{"compound": "otherwise H-terminated Si(110)", "system": "band of the bend of SiH bonded to three Si (4 modes per cell) at the reacting site after the step SiH3Cl(g) → SiH3* + Cl* (at two bonded surface atoms (bare Si and bare Si)), 1.3 nm² supercell", "method": "PBEsol", "remark": "not checked against measurements; the product may have lower forms", "infrared intensity (per cell, field normal to the surface) [km/mol]": 1.3}